DFT results

Q: What does HSE06 on r2SCAN geometries give for an O atom (bonded to 2 In and 1 Ga; 3.03 Å from the defect) at interstitial H (charge -1; as a hydroxyl; nearest metals Zn at 2.4 Å, Ga at 2.6 Å, In at 2.6 Å, In at 2.7 Å and Ga at 2.9 Å) in low-density amorphous structure of InGaZnO₄ at 5.24 grams per cubic centimetre (remark: such values missed their lab check; a learned potential made the glass; metals trap two of the electrons, and in HSE06 such forms are almost never as stable as charge +1)?
A: The ¹⁷O QCC (C_Q) is 4.69 MHz.